DFT results

Crystal  Space group  System  Functional  Remark  Overall reaction energy per atom removed [eV]
α-AlF$_{3}$ (01-12) surface with one additional AlF$_{3}$ unit on it  -  reaction Al* + 3 F* + 2 pyridine(g) → AlF3(py)2(g) (py = pyridine) at the added Al atom (originally bonded to 5 F), 1.92 nm² cell  r2SCAN+rVV10  not checked against measurements  0.61
InF$_{3}$(01-12) facet  -  reaction In* + 3 F* + SiBr4(g) → In vacancy + InF2Br(g) + SiFBr3(g) at a top In atom (originally bonded to 6 F), 1.17 nm² cell  HSE06-D3(BJ)//r2SCAN+rVV10  r2SCAN+rVV10 missed its lab check on which materials etch  3.48
surface-fluorinated β-Ga$_{2}$O$_{3}$(010), 11.6 F nm⁻²  -  reaction Ga* + 3 F* + SiI4(g) → Ga vacancy + GaF2I(g) + SiFI3(g) at a top Ga atom (originally bonded to 3 F and 2 O), 1.37 nm² cell  rev-vdW-DF2//r2SCAN+rVV10  r2SCAN+rVV10 missed its lab check on which materials etch; the surface is metastable, as it has a lower form  2.85
fluorinated monoclinic HfO2(-111), with 18.3 F per nm²  -  reaction Hf* + 4 F* + H(Me2amd)(g) → Hf vacancy + HfF3(Me2amd)(g) + HF(g) (Me2amd = N,N'-dimethylacetamidinate) at a top Hf atom (originally bonded to already come out onto the surface, 6.3 Å from its site, and has 6 F), in a rebuilt form of the surface, 1.31 nm² cell  ωB97M-V//r2SCAN+rVV10  r2SCAN+rVV10 missed its lab check on which materials etch; the surface has many rebuilt forms, and lower ones may exist; the surface is metastable, as it has a lower form  3.09
solid ZnF$_{2}$  P42/mnm  etch reaction ZnF2(s) + 2 HNMe2(g) → Zn(NMe2)2(g) + 2 HF(g)  HSE06-D3(BJ)//r2SCAN+rVV10  only r2SCAN+rVV10 has a lab check's verdict  3.76
solid SnF$_{4}$  I4/mmm  etch reaction SnF4(s) + 2 Hhfac(g) → SnF2(hfac)2(g) + 2 HF(g)  HSE06-D3(BJ)//r2SCAN+rVV10  only r2SCAN+rVV10 has a lab check's verdict  1.07
amorphous form of HfF$_{4}$  -  reaction Hf* + 4 F* + 4 Al(CH3)3(g) → Hf vacancy + Hf(CH3)4(g) + 4 AlF(CH3)2(g) at a top Hf atom (originally bonded to 6 F), 1.39 nm² cell  ωB97M-V//r2SCAN+rVV10  r2SCAN+rVV10 missed its lab check on which materials etch; one site of one small amorphous model  4.17
m-ZrO$_{2}$(-111) fluorinated to 18.0 F per nm²  -  reaction Zr* + 4 F* + 4 HNMe2(g) → Zr vacancy + Zr(NMe2)4(g) + 4 HF(g) at a top Zr atom (originally bonded to already come out onto the surface, 6.4 Å from its site, and has 6 F), in a rebuilt form of the surface, 1.33 nm² cell  r2SCAN+rVV10  this method missed its lab check on which materials etch; the surface has many rebuilt forms, and lower ones may exist; the surface is metastable, as it has a lower form  7.45
HfF$_{4}$(100) facet  -  reaction Hf* + 4 F* + 2 C2H6(g) → Hf vacancy + HfF2(C2H5)2(g) + 2 HF(g) at a top Hf atom (originally bonded to 6 F), 1.52 nm² cell  r2SCAN+rVV10  this method missed its lab check on which materials etch  8.50
m-ZrO$_{2}$(-111) fluorinated to 18.0 F per nm²  -  reaction Zr* + 4 F* + CO(g) → Zr vacancy + ZrF4(CO)(g) at a top Zr atom (originally bonded to already come out onto the surface, 6.4 Å from its site, and has 6 F), in a rebuilt form of the surface, 1.33 nm² cell  ωB97M-V//r2SCAN+rVV10  not checked against measurements; the surface has many rebuilt forms, and lower ones may exist; the surface is metastable, as it has a lower form  2.24
Co(0001) (one adatom)  -  reaction Co* + 4 PF3(g) → Co(PF3)4(g) at the added Co atom (originally bonded to 3 Co), 1.31 nm² cell  r2SCAN+rVV10  not checked against measurements; a structure isn't fully relaxed  -2.75
solid YF$_{3}$  Pnma  etch reaction YF3(s) + Hacac(g) → YF2(acac)(g) + HF(g)  ωB97M-V//r2SCAN+rVV10  only r2SCAN+rVV10 has a lab check's verdict  3.93
GaF$_{3}$(01-12) carrying one additional GaF$_{3}$ formula unit  -  reaction Ga* + 3 F* + Al(CH3)3(g) → GaF2(CH3)(g) + AlF(CH3)2(g) at the added Ga atom (originally bonded to 6 F), 2.01 nm² cell  ωB97M-V//r2SCAN+rVV10  r2SCAN+rVV10 missed its lab check on which materials etch  1.17
solid ZrF$_{4}$  C2/c  etch reaction ZrF4(s) + CF3COOH(g) → ZrF3(CF3COO)(g) + HF(g)  rev-vdW-DF2//r2SCAN+rVV10  only r2SCAN+rVV10 has a lab check's verdict  2.21
amorphous Al2O3 with 7.2 F per nm²  -  reaction Al* + 3 F* + 2 HNMe2(g) → Al vacancy + AlF(NMe2)2(g) + 2 HF(g) at a top Al atom (originally bonded to 2 O and 2 F), 1.11 nm² cell  RPBE//r2SCAN+rVV10  r2SCAN+rVV10 missed its lab check on which materials etch; one patch of a glass that a learned potential made; the surface is metastable, as it has a lower form  3.86
NiCl$_{2}$(10-14) facet  -  reaction Ni* + 2 Cl* + H(Me2amd)(g) → Ni vacancy + NiCl(Me2amd)(g) + HCl(g) (Me2amd = N,N'-dimethylacetamidinate) at a top Ni atom (originally bonded to 5 Cl), 1.44 nm² cell  RPBE//r2SCAN+rVV10  r2SCAN+rVV10 missed its lab check on which materials etch  1.62
pristine MgO(100) surface  -  reaction Mg* + 2 CH3COOH(g) → Mg vacancy holding 2 H + Mg(CH3COO)2(g) at a top Mg atom (originally bonded to 5 O), 1.41 nm² cell  r2SCAN+rVV10  this method missed its lab check on which materials etch  0.55
solid PbF$_{2}$  Fm-3m  etch reaction PbF2(s) + Hhfac(g) → PbF(hfac)(g) + HF(g)  HSE06-D3(BJ)//r2SCAN+rVV10  only r2SCAN+rVV10 has a lab check's verdict  1.96
LaF$_{3}$(0001) facet  -  reaction La* + 3 F* + 2 SiBr4(g) → La vacancy + LaFBr2(g) + 2 SiFBr3(g) at a top La atom (originally bonded to 9 F), 1.33 nm² cell  RPBE//r2SCAN+rVV10  r2SCAN+rVV10 missed its lab check on which materials etch  2.19
solid LiF  Fm-3m  etch reaction LiF(s) + Hacac(g) → Li(acac)(g) + HF(g)  r2SCAN+rVV10  -  2.31
solid ZnO  P63mc  etch reaction ZnO(s) + 2 HCl(g) + 2 NH3(g) → ZnCl2(NH3)2(g) + H2O(g)  r2SCAN+rVV10  -  -1.74
ScF3(100) at its fivefold site  -  reaction Sc* + 3 F* + Zn(C2H5)2(g) → Sc vacancy + ScF2(C2H5)(g) + ZnF(C2H5)(g) at a top Sc atom (originally bonded to 5 F), 1.62 nm² cell  RPBE//r2SCAN+rVV10  r2SCAN+rVV10 missed its lab check on which materials etch; the vacancy's form may be peculiar to r2SCAN+rVV10  5.93
bulk In2O3  Ia-3  etch reaction 1/2 In2O3(s) + 3 HCl(g) + PEt3(g) → InCl3(PEt3)(g) + 1.5 H2O(g)  ωB97M-V//r2SCAN+rVV10  only r2SCAN+rVV10 has a lab check's verdict; the last uptake includes an O atom's return to its site  -1.82
NiF$_{2}$(110) facet  -  reaction Ni* + 2 F* + HCl(g) → Ni vacancy + NiFCl(g) + HF(g) at a top Ni atom (originally bonded to 5 F), 1.20 nm² cell  ωB97M-V//r2SCAN+rVV10  r2SCAN+rVV10 missed its lab check on which materials etch  5.08